Relaxed structures from a DFT study of a Si vacancy near the interface of Si3N4 on Si(001)

They can include metastable forms and reference structures, such as a clean host or a free molecule. Learned potentials proposed many of the starting structures, and made any amorphous part.

A periodic cell (H18N72Si162), relaxed in r2SCAN:
252
Lattice="11.5491 0 0 0 11.5491 0 0.5542 0.4135 28.1478" pbc="T T T"
N 6.836 3.521 0.022
Si 6.551 8.942 0.038
N 11.385 5.007 0.053
N 6.547 10.632 0.114
H 0.084 5.976 0.213
N 4.019 3.932 0.449
N 4.15 0.226 0.563
Si 9.706 0.453 0.782
Si 9.921 4.541 0.97
Si 9.712 8.459 0.963
Si 2.459 3.458 1.127
Si 5.62 3.8 1.21
Si 2.541 11.524 1.229
Si 2.813 7.731 1.338
Si 5.64 11.418 1.405
Si 5.209 7.836 1.553
Si 9.967 2.365 2.216
Si 2.125 5.67 2.352
Si 9.774 6.381 2.369
Si 5.883 5.81 2.513
Si 9.634 10.203 2.475
Si 5.986 1.925 2.578
Si 2.169 9.649 2.583
Si 2.266 1.816 2.702
Si 5.721 9.687 2.929
Si 8.034 2.18 3.728
Si 0.188 6.071 3.71
Si 0.204 2.166 3.794
Si 7.878 6.061 3.776
Si 0.104 9.898 3.772
Si 3.971 5.787 3.902
Si 7.831 9.863 3.955
Si 4.146 1.954 4.063
Si 3.85 9.751 4.228
Si 0.197 4.129 5.126
Si 7.942 4.098 5.132
Si 0.177 0.243 5.198
Si 7.905 0.288 5.228
Si 0.178 7.944 5.156
Si 4.066 3.951 5.327
Si 3.966 7.721 5.338
Si 7.864 7.904 5.251
Si 4.017 0.143 5.499
Si 9.843 4.088 6.536
Si 9.824 0.209 6.604
Si 2.08 4.061 6.588
Si 6.045 4.065 6.598
Si 2.038 7.873 6.634
Si 5.951 7.866 6.629
Si 9.821 7.889 6.57
Si 2.027 0.229 6.697
Si 6.027 0.215 6.691
Si 9.837 2.176 7.929
Si 2.062 2.178 8.004
Si 6.005 2.167 8.003
Si 2.084 5.965 7.995
Si 6.007 5.971 8.013
Si 9.835 5.983 7.961
Si 2.088 9.802 7.992
Si 5.999 9.797 7.999
Si 9.829 9.808 7.963
Si 4.034 2.179 9.315
Si 7.945 2.173 9.338
Si 4.041 5.992 9.337
Si 4.042 9.823 9.327
Si 11.71 2.18 9.367
Si 7.939 6.002 9.38
Si 11.732 5.976 9.365
Si 0.189 9.797 9.37
Si 7.92 9.805 9.365
Si 4.039 0.224 10.637
Si 7.953 0.231 10.666
Si 11.749 0.217 10.664
Si 4.027 4.082 10.715
Si 7.922 4.078 10.743
Si 4.058 7.91 10.733
Si 11.734 4.096 10.754
Si 7.952 7.917 10.791
Si 11.759 7.876 10.767
Si 2.127 0.257 12.01
Si 5.987 0.263 11.951
Si 9.868 0.196 12.057
Si 2.122 4.087 12.112
Si 5.957 4.08 12.07
Si 9.834 4.082 12.126
Si 2.145 7.911 12.14
Si 5.984 7.914 12.118
Si 9.883 7.941 12.198
Si 6.075 9.941 13.339
Si 2.081 2.144 13.43
Si 5.924 2.129 13.385
Si 9.934 2.111 13.395
Si 2.118 9.916 13.399
Si 5.95 5.961 13.506
Si 9.789 5.984 13.536
Si 2.161 5.975 13.551
Si 9.988 9.913 13.553
Si 7.929 1.995 14.579
Si 4.112 10.098 14.586
Si 3.998 2.197 14.806
Si 7.975 9.828 14.75
Si 11.785 1.84 14.87
Si 7.835 5.896 14.915
Si 11.741 5.99 14.861
Si 4.088 6.026 14.998
Si 0.384 10 15.034
Si 4.145 8.252 15.935
Si 11.634 3.887 15.97
Si 7.865 3.769 16.056
Si 8.083 11.761 16.077
Si 3.85 0.301 16.176
Si 7.789 7.911 16.151
Si 11.825 7.926 16.187
Si 4.111 3.971 16.444
Si 1.355 11.38 17.017
H 9.692 9.772 17.188
Si 9.787 3.269 17.291
Si 9.762 8.272 17.316
Si 2.313 8.511 17.303
Si 1.879 4.123 17.381
Si 6.029 11.722 17.377
Si 5.902 8.55 17.455
Si 6.191 3.258 17.647
Si 9.999 0.872 17.653
N 1.879 10.048 18.071
N 11.814 0.724 18.201
N 6.043 10.155 18.177
N 6.261 1.588 18.44
N 2.761 7.33 18.504
N 5.648 7.378 18.718
N 9.744 4.152 18.836
H 6.412 6.721 18.844
H 11.587 7.159 18.891
H 6.773 10.102 18.903
N 6.636 4.358 18.962
N 1.332 4.529 18.955
N 4.011 5.079 19.436
Si 4.186 6.812 19.382
Si 1.357 7.324 19.526
Si 9.738 8.619 19.634
N 11.005 9.819 19.581
Si 9.76 11.067 19.636
Si 8.204 4.092 19.689
Si 11.27 4.211 19.696
Si 1.159 10.103 19.671
Si 11.908 1.092 20.016
N 8.568 9.914 20.119
Si 6.404 1.677 20.202
Si 5.357 4.282 20.196
Si 2.478 4.917 20.281
N 11.842 2.75 20.442
N 1.684 8.744 20.472
N 7.809 2.615 20.602
N 5.093 2.685 20.697
N 1.56 11.52 20.651
N 10.424 0.57 20.775
N 1.734 6.344 20.825
H 3.995 10.244 20.805
N 9.242 7.667 21.014
H 9.842 1.349 21.079
N 8.387 5.018 21.13
H 6.017 8.566 21.125
N 10.97 4.983 21.238
N 4.156 7.157 21.16
N 5.98 0.524 21.476
Si 2.588 7.752 21.497
H 6.516 5.759 21.619
Si 8.258 9.095 21.634
N 5.766 5.08 21.673
Si 9.616 6.087 21.709
N 3.071 4.35 21.799
N 6.533 9.127 21.803
N 3.945 10.379 21.817
Si 11.223 3.376 21.943
Si 8.27 3.553 22.008
Si 4.868 1.752 22.134
Si 2.594 11.452 22.132
Si 4.274 5.7 22.205
N 3.153 1.538 22.313
Si 5.654 10.537 22.279
N 9.753 2.745 22.387
H 11.55 8.764 22.48
Si 2.499 3.062 22.801
H 10.954 11.526 22.778
N 11.286 7.944 23.017
N 0.806 2.958 23.118
N 2.399 8.076 23.083
N 8.919 9.471 23.238
N 9.322 6.35 23.445
N 7.968 3.761 23.722
N 2.053 10.823 23.734
N 8.2 0.904 23.843
N 5.417 2.006 23.791
Si 9.81 8.038 23.834
N 10.855 11.472 23.797
Si 9.085 2.371 23.91
N 4.203 5.932 23.903
Si 1.095 7.413 23.893
N 1.35 5.769 24.042
N 6.012 10.807 23.987
H 4.399 7.907 24.246
Si 9.2 11.033 24.167
N 3.054 3.5 24.343
Si 2.642 9.248 24.282
Si 6.564 0.857 24.428
H 0.576 5.255 24.451
Si 8.388 5.277 24.49
Si 2.806 5.18 24.717
N 4.271 8.818 24.677
Si 0.773 11.515 24.737
Si 11.981 2.718 24.776
N 7.042 6.266 24.875
Si 4.444 2.771 25.044
Si 5.486 5.617 25.001
N 10.279 2.477 25.053
N 1.387 8.417 25.29
Si 5.535 9.752 25.278
N 1.285 1.463 25.49
N 10.091 8.374 25.551
N 5.215 4.115 25.765
N 11.951 4.063 25.84
N 8.794 10.812 25.849
N 9.109 4.833 26.019
N 11.899 10.694 26.127
N 6.564 0.991 26.171
Si 10.321 3.686 26.235
Si 11.658 9.018 26.246
N 3.91 1.709 26.291
N 6.97 8.817 26.273
Si 8.809 9.201 26.35
Si 6.763 7.052 26.432
N 2.799 5.321 26.455
N 5.184 6.497 26.549
N 4.739 10.561 26.521
Si 2.289 1.698 26.911
Si 5.026 0.62 26.989
Si 4.425 5.045 27.049
H 4.021 10.025 26.99
Si 7.993 11.924 27.018
Si 1.402 4.553 27.12
H 10.333 3.239 27.627
Si 8.576 5.057 27.681
N 7.791 6.562 27.672
Si 11.992 11.063 27.806
N 9.028 1.323 27.879
N 2.043 3.167 27.91
N 11.595 9.236 28.014
N 2.03 11.874 27.983
H 7.722 2.964 28.117
H 8.372 7.295 28.069
H 2.986 8.329 28.054
N 8.832 8.987 28.061

A periodic cell (H18N72Si162, charge +2), relaxed in r2SCAN:
252
Lattice="11.5491 0 0 0 11.5491 0 0.5542 0.4135 28.1478" pbc="T T T"
N 6.832 3.51 0.025
Si 6.544 8.934 0.038
N 11.386 4.993 0.067
N 6.546 10.624 0.126
H 0.068 5.971 0.205
N 4.013 3.917 0.455
N 4.143 0.212 0.572
Si 9.703 0.442 0.782
Si 9.915 4.53 0.968
Si 9.705 8.447 0.961
Si 2.453 3.442 1.125
Si 5.615 3.787 1.208
Si 2.534 11.515 1.233
Si 2.803 7.719 1.334
Si 5.634 11.407 1.409
Si 5.198 7.825 1.549
Si 9.96 2.353 2.22
Si 2.116 5.658 2.348
Si 9.766 6.371 2.37
Si 5.876 5.798 2.506
Si 9.625 10.184 2.484
Si 5.982 1.914 2.58
Si 2.155 9.632 2.587
Si 2.257 1.807 2.709
Si 5.71 9.669 2.933
Si 8.027 2.171 3.728
Si 0.18 6.059 3.703
Si 0.197 2.157 3.793
Si 7.869 6.052 3.769
Si 0.091 9.888 3.772
Si 3.963 5.774 3.893
Si 7.814 9.858 3.959
Si 4.14 1.947 4.059
Si 3.836 9.747 4.227
Si 0.187 4.122 5.124
Si 7.934 4.091 5.126
Si 0.168 0.233 5.196
Si 7.895 0.282 5.229
Si 0.169 7.929 5.152
Si 7.855 7.887 5.249
Si 4.059 3.943 5.324
Si 3.962 7.701 5.33
Si 4.008 0.134 5.499
Si 9.833 4.084 6.53
Si 9.814 0.204 6.599
Si 2.072 4.059 6.579
Si 6.038 4.062 6.589
Si 2.03 7.874 6.621
Si 5.94 7.862 6.622
Si 9.811 7.884 6.564
Si 2.015 0.227 6.69
Si 6.017 0.212 6.686
Si 9.827 2.17 7.919
Si 2.056 2.175 7.993
Si 5.997 2.166 7.993
Si 2.083 5.959 7.985
Si 5.995 5.959 8.011
Si 9.825 5.975 7.956
Si 2.085 9.796 7.981
Si 5.987 9.789 7.985
Si 9.821 9.801 7.954
Si 4.025 2.181 9.302
Si 7.934 2.174 9.326
Si 11.701 2.178 9.348
Si 4.027 6.005 9.334
Si 4.036 9.816 9.313
Si 7.907 9.799 9.345
Si 7.931 6.013 9.374
Si 11.726 5.987 9.351
Si 11.731 9.791 9.353
Si 4.047 0.221 10.61
Si 7.928 0.222 10.639
Si 11.745 0.214 10.638
Si 4.029 4.081 10.703
Si 7.897 4.076 10.728
Si 11.732 4.088 10.735
Si 4.05 7.916 10.734
Si 7.935 7.923 10.786
Si 11.754 7.876 10.761
Si 5.977 0.262 11.944
Si 2.131 0.237 11.966
Si 9.849 11.721 12.004
Si 2.112 4.13 12.089
Si 5.946 4.09 12.072
Si 9.824 4.136 12.089
Si 2.134 7.923 12.136
Si 5.972 7.923 12.123
Si 9.873 7.952 12.179
Si 9.834 2.099 13.303
Si 6.063 9.95 13.344
Si 2.176 2.133 13.356
Si 5.916 2.129 13.374
Si 2.115 9.931 13.396
Si 5.939 5.97 13.505
Si 9.77 6.003 13.535
Si 9.966 9.917 13.536
Si 2.156 5.992 13.559
Si 7.9 2.008 14.593
Si 11.768 2.134 14.581
Si 4.1 10.107 14.597
Si 7.965 9.829 14.749
Si 4.016 2.208 14.826
Si 11.724 6.06 14.846
Si 7.821 5.907 14.918
Si 4.085 6.036 15.005
Si 0.367 10.091 14.999
Si 4.145 8.259 15.942
Si 11.619 3.947 16.007
Si 7.862 3.784 16.06
Si 8.097 11.761 16.075
Si 3.866 0.312 16.193
Si 7.783 7.919 16.155
Si 11.813 8.006 16.192
Si 4.125 3.985 16.453
Si 1.409 11.392 17.105
H 9.656 9.8 17.206
Si 9.77 3.258 17.303
Si 9.743 8.303 17.33
Si 2.319 8.506 17.314
Si 1.906 4.118 17.397
Si 6.044 11.724 17.391
Si 5.899 8.551 17.466
Si 9.977 0.863 17.699
Si 6.2 3.251 17.662
N 1.885 10.04 18.097
N 11.819 0.749 18.194
N 6.05 10.156 18.18
N 6.276 1.586 18.445
N 2.75 7.313 18.499
N 5.634 7.374 18.714
N 9.745 4.142 18.838
H 6.418 6.753 18.89
H 11.588 7.144 18.873
H 6.76 10.1 18.926
N 6.636 4.353 18.966
N 1.33 4.511 18.954
N 4.006 5.064 19.431
Si 4.178 6.798 19.386
Si 1.349 7.305 19.529
Si 9.725 8.62 19.65
N 10.998 9.822 19.586
Si 8.201 4.086 19.701
Si 11.267 4.206 19.71
Si 1.15 10.089 19.704
Si 9.752 11.06 19.678
Si 11.914 1.097 20.038
N 8.56 9.914 20.139
Si 6.406 1.668 20.218
Si 5.354 4.27 20.203
Si 2.479 4.899 20.291
N 11.849 2.752 20.456
N 1.675 8.722 20.475
N 7.81 2.609 20.607
N 5.091 2.673 20.698
N 1.556 11.511 20.66
N 10.429 0.578 20.785
N 1.729 6.324 20.823
H 3.996 10.251 20.809
N 9.232 7.661 21.016
H 9.854 1.356 21.113
N 8.385 5.012 21.135
N 10.966 4.98 21.244
N 4.149 7.142 21.159
H 5.997 8.537 21.157
N 5.977 0.512 21.481
Si 2.582 7.733 21.506
H 6.515 5.751 21.623
N 5.764 5.073 21.673
Si 9.612 6.083 21.72
Si 8.245 9.083 21.654
N 3.074 4.336 21.804
N 6.523 9.113 21.813
N 3.94 10.37 21.823
Si 11.221 3.377 21.96
Si 8.267 3.548 22.018
Si 4.865 1.742 22.142
Si 4.274 5.688 22.215
Si 2.595 11.443 22.151
N 3.149 1.529 22.317
Si 5.648 10.525 22.291
N 9.751 2.738 22.392
H 11.546 8.766 22.509
Si 2.496 3.051 22.813
H 10.955 11.511 22.789
N 11.279 7.931 23.02
N 0.803 2.95 23.128
N 2.393 8.063 23.088
N 8.914 9.461 23.248
N 9.316 6.343 23.45
N 7.965 3.753 23.728
N 2.049 10.811 23.742
N 8.195 0.895 23.847
N 5.414 1.997 23.796
Si 9.806 8.028 23.845
N 10.852 11.461 23.807
Si 9.08 2.362 23.918
N 4.2 5.922 23.91
Si 1.088 7.398 23.9
N 1.346 5.755 24.044
N 6.007 10.798 23.995
Si 9.196 11.025 24.176
H 4.396 7.895 24.255
Si 2.637 9.233 24.29
Si 6.56 0.848 24.435
N 3.052 3.49 24.352
H 0.573 5.242 24.458
Si 8.381 5.27 24.497
Si 2.802 5.17 24.725
N 4.267 8.807 24.682
Si 0.769 11.504 24.747
Si 11.975 2.706 24.787
N 7.036 6.26 24.882
Si 5.483 5.608 25.01
N 10.273 2.467 25.061
Si 4.442 2.761 25.052
N 1.381 8.403 25.295
Si 5.529 9.741 25.285
N 1.28 1.452 25.498
N 10.087 8.363 25.56
N 5.212 4.105 25.773
N 11.945 4.053 25.849
N 8.791 10.803 25.857
N 9.104 4.828 26.024
N 11.896 10.68 26.136
N 6.56 0.98 26.179
Si 10.314 3.679 26.241
N 3.906 1.698 26.299
N 6.965 8.809 26.282
Si 11.654 9.004 26.252
Si 6.757 7.043 26.44
Si 8.804 9.191 26.355
N 2.794 5.311 26.462
N 4.737 10.548 26.533
N 5.179 6.488 26.557
Si 2.284 1.687 26.916
Si 5.02 0.608 26.994
H 4.01 10.015 26.993
Si 7.988 11.914 27.022
Si 1.398 4.543 27.125
Si 4.42 5.034 27.054
H 10.317 3.235 27.635
Si 8.568 5.05 27.683
N 7.782 6.554 27.683
Si 11.99 11.045 27.813
N 9.024 1.311 27.888
N 2.037 3.155 27.916
N 11.593 9.221 28.022
N 2.021 11.865 27.993
H 7.715 2.953 28.111
H 8.368 7.285 28.075
H 2.972 8.319 28.053
N 8.826 8.978 28.067

A periodic cell (H18N72Si162, charge +1, net moment 1 μB), relaxed in r2SCAN:
252
Lattice="11.5491 0 0 0 11.5491 0 0.5542 0.4135 28.1478" pbc="T T T"
N 6.843 3.525 0.026
N 11.391 5.033 0.07
Si 6.571 8.949 0.054
N 6.57 10.638 0.134
H 0.072 6.007 0.231
N 4.027 3.95 0.454
N 4.163 0.24 0.574
Si 9.71 0.447 0.822
Si 9.924 4.543 0.97
Si 9.714 8.447 0.989
Si 2.467 3.484 1.137
Si 5.626 3.806 1.212
Si 2.556 11.538 1.245
Si 2.81 7.74 1.323
Si 5.649 11.422 1.415
Si 5.206 7.839 1.547
Si 9.964 2.371 2.225
Si 2.115 5.682 2.339
Si 9.755 6.373 2.377
Si 5.876 5.813 2.509
Si 9.615 10.196 2.491
Si 5.985 1.93 2.58
Si 2.16 9.65 2.575
Si 2.266 1.831 2.703
Si 5.708 9.684 2.931
Si 8.027 2.181 3.73
Si 0.174 6.066 3.699
Si 0.2 2.163 3.791
Si 7.86 6.055 3.776
Si 0.092 9.894 3.764
Si 3.955 5.787 3.886
Si 7.811 9.855 3.96
Si 4.141 1.954 4.059
Si 3.831 9.746 4.22
Si 0.177 4.126 5.113
Si 7.915 4.095 5.13
Si 0.156 7.938 5.14
Si 0.161 0.235 5.186
Si 7.883 0.283 5.22
Si 7.841 7.895 5.245
Si 4.041 3.951 5.31
Si 3.94 7.714 5.319
Si 3.994 0.137 5.486
Si 9.821 4.083 6.519
Si 9.803 0.197 6.586
Si 2.055 4.053 6.568
Si 6.008 4.063 6.582
Si 2.011 7.861 6.612
Si 5.92 7.859 6.602
Si 9.798 7.878 6.554
Si 2.004 0.216 6.682
Si 6.001 0.204 6.674
Si 9.806 2.165 7.901
Si 9.802 5.972 7.944
Si 9.798 9.795 7.942
Si 2.03 2.166 7.977
Si 5.962 2.158 7.973
Si 2.046 5.954 7.968
Si 5.958 5.974 7.986
Si 2.058 9.784 7.97
Si 5.961 9.78 7.971
Si 3.995 2.163 9.288
Si 7.902 2.162 9.291
Si 11.677 2.165 9.334
Si 3.991 5.998 9.312
Si 7.886 5.99 9.337
Si 11.701 5.964 9.343
Si 4.009 9.797 9.302
Si 7.879 9.78 9.33
Si 11.706 9.774 9.344
Si 4 0.198 10.598
Si 7.887 0.217 10.604
Si 11.71 0.2 10.622
Si 4.004 4.08 10.663
Si 7.86 4.065 10.686
Si 11.705 4.075 10.72
Si 3.987 7.899 10.731
Si 11.716 7.859 10.749
Si 7.889 7.888 10.751
Si 5.938 0.235 11.913
Si 2.087 0.222 11.967
Si 5.914 4.043 12.037
Si 9.775 4.09 12.045
Si 9.8 11.708 11.966
Si 2.109 4.11 12.053
Si 5.925 7.86 12.085
Si 9.816 7.884 12.144
Si 2.068 7.934 12.164
Si 2.155 2.141 13.321
Si 9.787 2.094 13.256
Si 5.964 9.893 13.27
Si 5.851 2.094 13.359
Si 9.82 9.867 13.444
Si 5.943 5.903 13.482
Si 9.751 5.942 13.512
Si 2.14 5.964 13.532
Si 1.987 9.958 13.452
Si 7.852 1.948 14.53
Si 11.74 2.14 14.51
Si 4.036 10.075 14.56
Si 7.841 9.731 14.672
Si 3.957 2.148 14.845
Si 11.713 5.974 14.824
Si 7.825 5.804 14.916
Si 4.084 5.979 14.957
Si 11.638 9.997 14.983
Si 4.165 8.199 15.859
Si 11.663 3.893 16.004
Si 7.955 11.667 15.963
Si 7.927 3.655 16.069
Si 7.775 7.839 16.122
Si 11.766 7.922 16.144
Si 3.83 11.773 16.22
Si 4.132 3.956 16.44
N 11.605 11.169 16.386
Si 10.07 0.357 17.148
Si 2.299 8.549 17.135
H 9.592 9.665 17.243
Si 9.89 3.006 17.257
Si 9.735 8.164 17.333
Si 1.935 4.142 17.404
Si 5.906 8.517 17.417
Si 1.576 11.065 17.355
Si 6.003 11.685 17.384
Si 6.216 3.209 17.644
N 6.037 10.111 18.158
N 6.259 1.546 18.448
N 2.822 7.43 18.423
N 5.691 7.364 18.692
N 9.795 3.903 18.823
H 6.431 6.674 18.783
H 11.697 7.357 18.834
N 6.652 4.321 18.947
H 6.763 10.051 18.887
N 1.335 4.574 18.952
N 1.23 11.669 18.96
N 4.003 5.137 19.43
Si 4.212 6.865 19.359
Si 9.866 11 19.418
Si 1.458 7.539 19.465
Si 9.757 8.569 19.649
N 11.074 9.719 19.642
Si 8.23 4.012 19.661
Si 11.307 4.152 19.695
N 8.628 9.922 20.037
Si 1.054 10.313 20.125
Si 6.386 1.672 20.216
Si 5.353 4.303 20.183
Si 0.504 1.089 20.299
Si 2.454 5.04 20.288
N 10.376 0.702 20.41
N 1.967 8.958 20.354
N 0.447 2.772 20.519
N 7.81 2.578 20.609
N 5.088 2.708 20.701
H 9.738 1.413 20.751
N 1.756 6.53 20.774
N 9.226 7.664 21.017
H 3.917 10.381 20.959
N 8.427 4.984 21.074
H 6.049 8.645 21.092
N 11.001 4.993 21.204
N 4.205 7.219 21.154
N 1.243 11.479 21.42
N 5.971 0.547 21.497
Si 2.673 7.888 21.5
N 5.778 5.111 21.649
H 6.532 5.784 21.587
Si 8.29 9.151 21.604
Si 9.619 6.081 21.688
N 3.047 4.447 21.795
N 6.568 9.2 21.772
Si 11.261 3.41 21.973
Si 8.302 3.539 21.989
N 3.946 10.445 21.978
Si 4.887 1.788 22.165
Si 4.298 5.753 22.199
Si 5.677 10.573 22.329
N 3.179 1.599 22.374
N 9.793 2.734 22.361
Si 2.624 11.503 22.468
H 11.554 8.89 22.61
Si 2.517 3.137 22.811
H 11.116 11.445 22.86
N 11.305 7.996 23.021
N 2.4 8.191 23.087
N 0.833 3.022 23.157
N 8.954 9.502 23.216
N 9.348 6.355 23.425
N 8.007 3.775 23.696
N 5.45 2.024 23.817
Si 9.822 8.053 23.832
N 8.235 0.92 23.854
Si 9.123 2.384 23.898
N 4.232 5.972 23.901
Si 1.118 7.461 23.89
N 10.912 11.454 23.86
N 1.385 5.817 24.027
N 6.058 10.818 24.026
N 2.186 10.871 24.039
Si 9.235 11.047 24.181
H 4.456 7.906 24.273
N 3.085 3.549 24.351
H 0.61 5.308 24.448
Si 2.691 9.248 24.406
Si 6.601 0.876 24.458
Si 8.409 5.288 24.482
Si 2.832 5.226 24.726
N 4.32 8.799 24.737
Si 12.006 2.759 24.803
N 7.068 6.285 24.872
Si 0.79 11.534 24.868
N 10.305 2.509 25.046
Si 5.51 5.641 25.006
Si 4.462 2.796 25.059
N 1.398 8.413 25.332
Si 5.575 9.76 25.314
N 1.273 1.506 25.558
N 10.099 8.383 25.556
N 5.235 4.141 25.773
N 11.962 4.117 25.847
N 8.802 10.822 25.856
N 9.112 4.843 26.017
N 6.588 1.017 26.198
Si 10.335 3.712 26.238
N 11.866 10.698 26.218
N 3.92 1.736 26.308
N 6.992 8.828 26.287
Si 11.665 9.013 26.294
Si 6.788 7.064 26.439
Si 8.824 9.213 26.361
N 2.816 5.356 26.464
N 4.767 10.581 26.541
N 5.21 6.516 26.554
Si 5.039 0.645 27.001
Si 2.302 1.728 26.951
H 4.07 10.04 27.035
Si 8.013 11.933 27.037
Si 1.414 4.592 27.131
Si 4.442 5.069 27.056
H 10.347 3.24 27.621
Si 8.582 5.06 27.681
N 7.807 6.569 27.682
N 9.061 1.322 27.889
N 2.051 3.203 27.925
Si 12.007 11.053 27.886
H 2.992 8.338 28.037
N 2.04 11.895 28.009
H 7.728 2.969 28.119
H 8.396 7.298 28.075
N 8.85 8.991 28.07
N 11.62 9.202 28.068
